First-principles data

| formula | system | functional | remark | reactive adsorption energy from the gas (negative if exothermic) [eV] |
|---|---|---|---|---|
| SiBr4 adsorbed on the clean, buckled-dimer Si(100)-p(2×2) surface | coverage 0.85 per nm², reacted: split into SiBr3 (on Si) and Br (on Si), 1 Br-Si bond opened | ωB97M-V//r2SCAN+rVV10 | the same calculation in r2SCAN+rVV10 missed its lab check; other products may be lower | -3.09 |
| Si2H6 adsorbed on dried amorphous SiO2, with strained, exposed Si and 1.4 free OH per nm² | coverage 0.69 per nm², reacted: split into Si2H5 (on O) and H (on Si), 1 Si-H bond opened | ωB97M-V//r2SCAN+rVV10 | the same calculation in r2SCAN+rVV10 missed its lab check; one small patch, and a learned potential made the glass; the surface is metastable, as it has a lower form; other products may be lower | -2.82 |